crystal	case	theory	remark	lower limit of log10 of the uptake-rate ratio W(110)/Si3N4 at 250 °C	lower limit of log10 of the uptake-rate ratio W(110)/Si3N4 at 350 °C	upper bound on log10 of the uptake-rate ratio, W(110) to Si3N4, at 250 °C	upper bound on log10 of the uptake-rate ratio, W(110) to Si3N4, at 350 °C
W(110) (bare) against a-Si3N4 terminated by NH2 at 4.3 per nm² and NH at 4.3 per nm²	initial uptake of Mo(CO)6 after the inhibitor hexafluoroacetylacetone (enol) (100 Pa; a full layer wherever it stays), under 10 Pa of precursor	transition-state theory on rev-vdW-DF2//r²SCAN+rVV10 (no better than guessing on published processes)	this method missed its lab check on sticking probabilities; first steps on ideal surfaces, not a film's selectivity; one patch of a glass that a learned potential made; the limits are for a further step that takes 1 s or no time; the slab has a lower form; this approach missed its lab check on selectivity; uptake on W(110) is rough	6.5	5.1	8.1	6.6